Simulation summary

[r2SCAN meta-GGA] ordered K0.5Li0.5BO2 [No. 82]: average electron effective mass = 0.66 m₀